DFT results

A sheet of H2ZnO2 (+2% biaxial strain in its plane) was studied in r2SCAN, where its strain energy per atom equals 4.209 meV atom⁻¹ and its mean in-plane stress (σ_xx + σ_yy)/2 (negative in compression) equals 1.859 N/m.

Within rSCAN, TaAl (P4/mmm) (+2% uniaxial strain along [001], other dimensions held) is found to have a strain energy per atom of 4.884 meV atom⁻¹ and a uniaxial normal stress (compression negative) of 4.827 GPa.

ordered Si0.75Sn0.25 (P-4m2, No. 115) (ε_biax = +1.6% in the (001) plane) was studied in LDA, where its strain energy per atom equals 4.747 meV atom⁻¹ and its average in-plane normal stress (+ tensile, − compressive) equals 2.040 GPa.

CdSbS2Br (C2/m, No. 12) (+3% uniaxial strain parallel to [100]) was studied in r2SCAN, where its strain energy per atom equals 2.818 meV atom⁻¹ and its uniaxial normal stress (compression negative) equals 1.172 GPa.

cubic diamond (C) (-3% [001] uniaxial strain, lateral dimensions fixed) was studied in non-SCC DFTB (tight binding), where its strain energy per atom equals 18.43 meV atom⁻¹ and its uniaxial normal stress (compression negative) equals -35.28 GPa.

Within PET-OMat-S (machine-learned potential), Co2HfSi2 (I4/mmm, No. 139) (ε_biax = +2.4% in the (001) plane) is found to have a strain energy per atom of 15.09 meV atom⁻¹ and an average in-plane normal stress (+ tensile, − compressive) of 7.098 GPa.

NiAgCu2 (I-4m2, No. 119) (+2.4% uniaxial strain parallel to [110]) was studied in PET-MAD-S 1.6 (machine-learned potential), where its strain energy per atom equals 2.917 meV atom⁻¹ and its uniaxial normal stress (compression negative) equals 3.011 GPa.

Within PET-OMat-S (machine-learned potential), CaCN2 (R-3m, No. 166) (+2.4% [11-20] uniaxial strain, lateral dimensions fixed) is found to have a strain energy per atom of 2.462 meV atom⁻¹ and a uniaxial normal stress (compression negative) of 2.178 GPa.

Within r2SCAN, Si7C (P3m1, No. 156) (+1.6% [11-20] uniaxial strain, lateral dimensions fixed) (remark: doubtful: it includes the strain energy of another functional's geometry) is found to have a strain energy per atom of 4.842 meV atom⁻¹.

Cd2ZnTe3 (I-4m2, No. 119) (-3% (001) biaxial strain, out-of-plane dimension fixed) was studied in PBE (remark: doubtful), where its strain energy per atom equals 17.50 meV atom⁻¹.

h-BN (P63/mmc, No. 194) (shear strain of +1.5% between the [11-20] and [1-100] directions) was studied in optB88-vdW, where its strain energy per atom equals 2.153 meV atom⁻¹ and its σ_shear equals 5.109 GPa.

Within MACE-MPA-0+D3(BJ) (machine-learned potential), WMoS3Se (P3m1, No. 156) (ε_biax = +1.5% in the (0001) plane) is found to have a strain energy per atom of 7.292 meV atom⁻¹ and an average in-plane normal stress (+ tensile, − compressive) of 4.112 GPa.